DFT results

We ran PBEsol on r2SCAN+rVV10 geometries on a free-standing (-111) film of 6 cation layers cut from monoclinic (P21/c) HfO2 (bare, doped with 2 Al for Hf and 1 O vacancy per 44 Å² cell, dopants in the second cation layer) (remark: the same calculation in r2SCAN+rVV10 missed its lab check) and found that its segregation energy from the film's middle (negative if favorable) is -0.351 eV per Al.